{"compound": "ordered ZnS0.5Se0.5", "space_group": "Cm, #8", "method": "DFT-PBEsol", "lattice parameter a [Å]": 20.18, "length of lattice vector b [Å]": 3.884, "lattice parameter c [Å]": 6.725}
{"compound": "LaHfNbN3 (100)", "space_group": "P21/m, #11", "system": "5.6 Å film", "method": "vdW-DF-C09", "near-Fermi-level density of states (DOS, window half-width ≈ 0.2 eV) [states/eV per atom]": 0.438}